First-principles data

- pristine RuAl(110), Cl atom (in Cl4W; bonded to W, and to 2 Ru of the surface) of reacted WCl6 (split into Cl4W (on Al and Ru) and 2 × Cl (on Al and Ru)), coverage 1.00 per nm²: RPBE ΔSCF on r²SCAN+rVV10 geometries (remark: its lab check passed, but had no case like this; other products may be lower) Cl 2p3/2 XPS peak position on a Fermi-referenced binding-energy scale calibrated with one measured line 198.64 eV
- reaction RuF* → Ru* + F* on Ru/Si-terminated CsCl-type RuSi(110): rev-vdW-DF2 (remark: this method missed its lab check) activation barrier relative to the adsorbed reactant 0.77 eV
- HfO2(-111) (monoclinic, hydroxylated, 2.3 terminal OH nm⁻² + 2.3 bridging OH nm⁻²), surface O atom (bonded to 2 Hf, and to Ta of the adsorbate; 0.6 Å below the adsorbate-free surface's top heavy atom) beside intact adsorbed TaCl5, coverage 0.76 per nm²: HSE06 ΔSCF on r²SCAN+rVV10 geometries (remark: its lab check passed, but had no case like this; a bond of the surface opens) O 1s core-electron binding energy (CEBE) from the adsorbate-free substrate's vacuum level on a scale anchored to one measured line 535.90 eV, O 1s BE shift from the substrate signal 0.70 eV
- gaseous Mo(NtBu)2(OH)2, name: bis(tert-butylimido)dihydroxomolybdenum: ωB97M-V//ωB97X-D3(BJ) contribution of molybdenum 4d atomic orbitals to the molecular orbital holding the excess electron in the relaxed anion 66 %, contribution of nitrogen 2p atomic orbitals to the molecular orbital holding the excess electron in the relaxed anion 9 %, contribution of molybdenum 5s atomic orbitals to the molecular orbital holding the excess electron in the relaxed anion 7 %, contribution of oxygen 2p atomic orbitals to the molecular orbital holding the excess electron in the relaxed anion 7 %, contribution from outside the free atoms' occupied shells to the extra electron's orbital in the optimised anion 4 %, root-mean-square orbital radius r_rms of the excess electron (relaxed anion) 1.6 angstrom
- non-crystalline In–Ga–Zn oxide with [In]:[Ga]:[Zn] = 5:1:3, Ga atom (neighbours O at 1.80, 1.84 and 1.91 Å; H at 1.65 Å; nearest metal Zn at 3.15 Å; 1.65 Å from the defect) at an O vacancy holding one H (charge -1; as H on metal; the missing O was bonded to 2 In, 1 Ga and 1 Zn; nearest metals Ga at 2.0 Å, In at 2.2 Å, In at 2.2 Å, Zn at 2.3 Å and In at 3.4 Å): HSE06 on r²SCAN geometries (remark: such values missed their lab check; a learned potential made the glass; it may ionize in a larger cell; metals trap two of the electrons, and in HSE06 such forms are almost never as stable as charge +1) ⁷¹Ga quadrupole coupling constant (C_Q) -21.6 MHz, quadrupolar asymmetry 0.10
- α-quartz SiO2, (C_O–C_O) defect complex, charge +1, spin 1/2, about C1 symmetry: PBEsol on HSE06 geometries (remark: this charge is never the stable one) spin population summed over all C atoms 0.53 electrons, spin population summed over all O atoms 0.18 electrons, spin population summed over all Si atoms 0.29 electrons
- bare Cu(111), surface Cu atom (bonded to 9 Cu, and to S of the adsorbate; 0.1 Å above the adsorbate-free surface's top heavy atom) beside intact adsorbed PhSH, coverage 1.14 per nm²: r²SCAN+rVV10 smallest bond length d(Cu–Cu) 2.52 angstrom, maximum bond distance r_max(Cu–Cu) 2.57 angstrom, Cu(surface)-S(adsorbate) bond distance 2.37 angstrom
- pristine AlN(10-10), surface Al atom (bonded to 3 N, and to F of the adsorbate; 0.1 Å above the adsorbate-free surface's top heavy atom; Al-N 1.84 to 1.91 Å, Al-adsorbate F 1.71 Å; one of 2 alike) beside reacted WF6 (split into F4W (on Al and N) and 2 × F (on Al)), coverage 1.08 per nm²: r²SCAN ΔSCF on r²SCAN+rVV10 geometries (remark: its lab check passed, but had no case like this; other products may be lower) Al 2p3/2 BE shift from the substrate signal 0.98 eV, initial-state part of BE(Al 2p3/2) − BE(substrate Al 2p3/2) 0.58 eV, Al 2p3/2 final-state shift vs. the substrate line 0.40 eV
- vacant O site near the boundary between non-crystalline HfO2 and non-crystalline InGaZn4O7, 6.7 Å into the amorphous InGaZn4O7 from interface 1, at a site bonded to 2 Ga + 1 Zn: HSE06 (remark: one site in one model; one charge is only metastable; the glass itself may hold the carrier; not converged with the cell's size; a lower structure may be missing; this method missed its lab check) +2/0 CTL referenced to the VBM of amorphous InGaZn4O7 2.95 eV, trap level (+2/0) below EC of a-InGaZn4O7 -0.48 eV, +2/0 CTL referenced to the VBM of amorphous HfO2 2.64 eV, trap level (+2/0) below EC of a-HfO2 2.91 eV
- wet-chemical scission of the organosilicate low-k model compound Si(OSiH3)2(CH3)–OSiH3 at its Si–O bond by OH⁻ plus N(CH3)4⁺ in aqueous medium, 3 further explicit waters, etchant at 1 mol/L, its parts already together, associative path: ωB97M-V/SMD//B3LYP-D4 (remark: this method missed its lab check; the change with temperature is unreliable) maximum Gibbs energy rise from the reactants or any minimum to a later transition state at 80 °C 65.8 kJ/mol, log₁₀(k_TST/s⁻¹) per bond (80 °C, [preassociated etchant] = 1 M) 3.1
- clean α-Al2O3(0001), Cl atom (bonded to Ti, and to Al of the surface; Cl-Ti 2.47 Å, Cl-surface Al 2.27 Å) of intact adsorbed TiCl4, coverage 0.73 per nm²: HSE06 ΔSCF on r²SCAN+rVV10 geometries (remark: not checked against measurements; partly dissociated, with a bond stretched by over 18%) Cl 2p3/2 binding energy shift relative to Cl bonded to Ti in gas-phase TiCl4 -1.17 eV
- bare (0001)-oriented ruthenium surface, W atom (in C5O5W; bonded to 5 C, and to 3 Ru of the surface) of reacted W(CO)6 (split into C5O5W (on Ru) and CO (on Ru)), coverage 0.99 per nm²: r²SCAN on r²SCAN+rVV10 geometries (remark: other products may be lower) W Bader charge (ground state) 1.42 e, Bader charge on W in the core-hole state, including the charge of the hole 1.03 e, screening electrons gained by the adsorbate with the core hole (Bader count, which overstates charge transfer) 1.04